Calculated properties

| formula | case | functional | remark | result |
|---|---|---|---|---|
| bare RuAl(110) | surface Al atom (bonded to 6 Ru and 3 Al, and to F of the adsorbate; level with the adsorbate-free surface's top heavy atom) beside reacted HF (split into F (on Al and Ru) and H (on Ru)), coverage 1.00 per nm² | RPBE ΔSCF on r2SCAN+rVV10 geometries | its lab check passed, but had no case like this; its calibration, in a metal, may not carry over; other products may be lower | Al 2p3/2 binding energy (referenced to the Fermi level, calibrated to one measured line) 72.67 eV |
| (101) surface of α-cristobalite SiO2 with a single-silanol density of 4.9 nm⁻² | Al atom (in C9H23Al2O2; bonded to 2 O and 2 C) of the adsorbed product of the step O-SiMe3* + [AlMe2(OiPr)]2 → O-Al2Me3(OiPr)2* + SiMe4 (earlier: SiMe3(NMe2) binds at O-H and loses NMe2 as HNMe2), adsorbed at an areal density of 0.61/nm² | r2SCAN ΔSCF on r2SCAN+rVV10 geometries | its lab check passed, but had no case like this; its calibration, in a metal, may not carry over; the product may have lower forms | Al 2p3/2 XPS peak position on a binding-energy scale zeroed at the adsorbate-free surface's vacuum level and calibrated with one measured line 79.05 eV |